We ran DFT (PBEsol) on the (100) surface of BaHAt in P4/nmm (7.1 Å film) and found that its ionization energy is 4.57 eV. When N substituting for O in a sheet of H2P2ZrO6 (1 in 18) is calculated with r2SCAN+rVV10 (remark: doubtful), the ionization energy is 6.33 eV. We ran HISS+SOC on the monoclinic CaLa2HfO6(010) surface in P2_1/c (9.0 Å thick film) and found that its ionization energy is 6.72 eV. When the (100) surface of SnGe3 in P2/m (13.6 Å film, hydrogen-capped) is calculated with hybrid DFT (HSE06) (remark: doubtful: this k-mesh is coarse for a metal), the ionization energy is 4.57 eV. When the (11-20) surface of Hg3Zn2Te5 in R3m (6.7 Å film) is calculated with N12, the ionization energy is 4.83 eV. We ran hybrid DFT (HSE06) on the rhombohedral CoCuO3(11-20) surface in R-3 (9.7 Å thick film) (remark: doubtful) and found that its ionization energy is 6.95 eV. We ran DFT (PBEsol) on the rhombohedral In3Ga2PSb4(11-20) surface in R3m (6.6 Å thick film) and found that its ionization energy is 4.78 eV. We ran HSE12s on the trigonal CsGeBiBr6(11-20) surface in P312 (7.3 Å thick film) and found that its ionization energy is 7.14 eV.